[HSE06 on r²SCAN geometries] a-In-Zn-O (cation ratio In:Zn = 1:2), O atom (bonded to 4 Zn; 2.76 Å from the defect) at interstitial H (charge -1; as H on metal; nearest metals In at 1.8 Å, Zn at 1.9 Å, Zn at 2.1 Å, In at 2.9 Å and In at 2.9 Å) (remark: such values missed their lab check; a learned potential made the glass; usually not the lowest form at this charge): C_Q(¹⁷O) = -2.12 MHz